Computed values

With r2SCAN, we obtain for alpha2-trititanium aluminide a lattice parameter along the a axis of 5.749 angstrom and a c-axis length of 4.628 angstrom. In the lab, it shows a = 5.77, c = 4.64 Å (DO19).
Calculations on the SrAgZnSi₂(100) surface in I4̄m2 (6.4 Å thick film) with HSE06 yield a theoretical VBM–CBM gap of 0.0 eV.
Calculations on YSc₂Al₆ in P6/mmm with PET-OMat-S (machine-learned potential) yield an elastic stiffness coefficient c44 of 69.61 GPa, a Poisson's ratio (Hill) of 0.187, a polycrystalline longitudinal sound velocity of 7.020 km s⁻¹, a transverse elastic wave velocity in the polycrystal of 4.357 km s⁻¹ and a Θ_D (elastic) of 533.6 K.
Calculations on Pd substituting for Mg in wolframite-type MgMoO4 in P2/c (1 in 4) with r2SCAN yield a cell spin magnetic moment of 2 Bohr magnetons and a highest spin moment of any atom of 1.244 Bohr magnetons.